Simulation summary

crystal, space group, system, theory, work function Φ [eV]
Pt2GeSn(1 0 0) slab, "Pmmn, orthorhombic", slab thickness = 6.0 Å, MS-B86bl, 4.5
CaIn2SnBi2(1 1 0) slab, "Pmc21, orthorhombic", slab thickness = 12.7 Å, DFT (PBEsol), 3.3
V3Rh2(1 0 1) slab, "I4/mmm, tetragonal", slab thickness = 8.6 Å, WC, 4.0
Zr2CoNi(0 1 0) slab, "P21/m, monoclinic", slab thickness = 6.0 Å, HISS, 4.0
NbAu2Ag, R3m, "(11-20) surface, 8.7 Å film", DFT (PBEsol), 4.6
LaPtRhGe2, -, "(100) film, ≈8-Å-thick layer with the outermost Pt substituted by Ru, indices in the ordered crystal's lattice basis", optB88-vdW, 4.0
VNi3, -, "(10-10) film, thickness of about 8 Å, with substitution of the outermost Ni by Pd", r2SCAN meta-GGA, 5.0
RuNi5(0 1 0) slab, "Pmmn, orthorhombic", slab thickness = 7.5 Å, r2SCAN meta-GGA, 4.5
Mn2Fe2PdNi3, P4/mmm, "(110) surface, 3.7 Å film", DFT (PBEsol), 4.6
ScIrAl2(0 0 1) slab, "Cmcm, orthorhombic", slab thickness = 7.0 Å, r2SCAN+SOC, 4.0
La3Pt2Cu4(1 1 0) slab, "C2/m, monoclinic", slab thickness = 7.9 Å, WC, 3.2
PdNi4, -, "(110) film, ≈8-Å-thick layer, film plane {210} in the underlying cubic frame, outermost Ni exchanged for Fe", r2SCAN meta-GGA, 3.9